Within scalar-relativistic CCSD(T), the isolated neutral He–In diatomic system (lowest-energy electronic solution found, vs. two non-interacting atoms) (remark: not checked against measurements) is found to have an interatomic potential at 1.3 Å of 6.819 eV, an interatomic potential at 1.4 Å of 4.708 eV, an interatomic potential at 1.5 Å of 3.308 eV, an interatomic potential at 1.6 Å of 2.361 eV, an interatomic potential at 1.8 Å of 1.244 eV and an interatomic potential at 2 Å of 0.670 eV.
Within scalar-relativistic MP2, the isolated neutral Tc–Lu diatomic system (lowest-energy electronic solution found, vs. two non-interacting atoms) (remark: not checked against measurements) is found to have an interatomic potential at 0.4 Å of 6986.7 eV, an interatomic potential at 0.45 Å of 4890.4 eV, an interatomic potential at 0.5 Å of 3428.9 eV, an interatomic potential at 0.6 Å of 1785.6 eV, an interatomic potential at 0.7 Å of 1004.7 eV and an interatomic potential at 0.8 Å of 583.1 eV.
Within scalar-relativistic LDA, the isolated neutral Ar–Rh diatomic system (lowest-energy electronic solution found, vs. two non-interacting atoms) (remark: not checked against measurements) is found to have an interatomic potential at 0.6 Å of 832.2 eV, an interatomic potential at 0.7 Å of 501.4 eV, an interatomic potential at 0.8 Å of 296.9 eV, an interatomic potential at 0.9 Å of 177.2 eV, an interatomic potential at 1 Å of 108.7 eV and an interatomic potential at 1.1 Å of 68.50 eV.
Within scalar-relativistic MP2, an isolated pair of neutral Al and Cs atoms (lowest electronic state found, relative to the separate atoms) (remark: not checked against measurements) is found to have an interatomic potential at 0.4 Å of 2457.6 eV, an interatomic potential at 0.8 Å of 307.7 eV, an interatomic potential at 0.9 Å of 202.2 eV, an interatomic potential at 1 Å of 139.2 eV, an interatomic potential at 1.1 Å of 98.96 eV and an interatomic potential at 1.2 Å of 71.33 eV.
Within scalar-relativistic CCSD(T), the isolated neutral S–Os diatomic system (lowest-energy electronic solution found, vs. two non-interacting atoms) (remark: not checked against measurements; lacks spin-orbit coupling, which matters here) is found to have an interatomic potential at 1.6 Å of 1.737 eV, an interatomic potential at 1.8 Å of -2.609 eV and an interatomic potential at 2 Å of -3.994 eV.
Within scalar-relativistic ωB97M-V, the isolated neutral Cu–As diatomic system (lowest-energy electronic solution found, vs. two non-interacting atoms) (remark: not checked against measurements) is found to have an interatomic potential at 1.2 Å of 36.60 eV, an interatomic potential at 1.3 Å of 22.21 eV, an interatomic potential at 1.4 Å of 13.14 eV, an interatomic potential at 1.5 Å of 7.337 eV, an interatomic potential at 1.6 Å of 3.603 eV and an interatomic potential at 1.8 Å of -0.279 eV.
Within scalar-relativistic LDA, the isolated neutral Ba–Os diatomic system (lowest-energy electronic solution found, vs. two non-interacting atoms) (remark: not checked against measurements) is found to have an interatomic potential at 0.4 Å of 8855.1 eV, an interatomic potential at 0.45 Å of 6154.5 eV, an interatomic potential at 0.5 Å of 4430.7 eV, an interatomic potential at 0.6 Å of 2445.1 eV, an interatomic potential at 0.7 Å of 1401.7 eV and an interatomic potential at 0.8 Å of 832.1 eV.
the isolated neutral He–Lu diatomic system (lowest-energy electronic solution found, vs. two non-interacting atoms) was studied in scalar-relativistic MP2 (remark: not checked against measurements), where its interatomic potential at 0.1 Å equals 8863.4 eV, its interatomic potential at 0.125 Å equals 6076.0 eV, its interatomic potential at 0.15 Å equals 4363.5 eV, its interatomic potential at 0.2 Å equals 2431.5 eV, its interatomic potential at 0.25 Å equals 1467.7 eV and its interatomic potential at 0.3 Å equals 949.8 eV.
Within scalar-relativistic ωB97M-V, the isolated neutral H–Te diatomic system (lowest-energy electronic solution found, vs. two non-interacting atoms) (remark: not checked against measurements) is found to have an interatomic potential at 0.05 Å of 9689.3 eV, an interatomic potential at 0.07 Å of 6046.8 eV, an interatomic potential at 0.1 Å of 3509.3 eV, an interatomic potential at 0.125 Å of 2427.1 eV, an interatomic potential at 0.15 Å of 1772.3 eV and an interatomic potential at 0.2 Å of 1058.8 eV.
an isolated pair of neutral La and W atoms (lowest electronic state found, relative to the separate atoms) was studied in scalar-relativistic r2SCAN (remark: not checked against measurements; r2SCAN's free La atom has a configuration that isn't the lowest in CCSD(T); lacks spin-orbit coupling, which matters here), where its interatomic potential at 1.8 Å equals 3.311 eV, its interatomic potential at 2 Å equals -1.699 eV and its interatomic potential at 2.2 Å equals -2.963 eV.
Within scalar-relativistic r2SCAN, an isolated pair of neutral La and Bi atoms (lowest electronic state found, relative to the separate atoms) (remark: not checked against measurements) is found to have an interatomic potential at 0.4 Å of 9725.1 eV, an interatomic potential at 0.45 Å of 6858.4 eV, an interatomic potential at 0.5 Å of 4984.7 eV, an interatomic potential at 0.6 Å of 2739.4 eV, an interatomic potential at 0.7 Å of 1590.4 eV and an interatomic potential at 0.8 Å of 976.9 eV.
an isolated pair of neutral N and V atoms (lowest electronic state found, relative to the separate atoms) was studied in scalar-relativistic MP2 (remark: not checked against measurements), where its interatomic potential at 0.35 Å equals 980.0 eV, its interatomic potential at 0.4 Å equals 708.6 eV, its interatomic potential at 0.45 Å equals 523.4 eV, its interatomic potential at 0.5 Å equals 386.4 eV, its interatomic potential at 0.6 Å equals 207.7 eV and its interatomic potential at 0.7 Å equals 110.1 eV.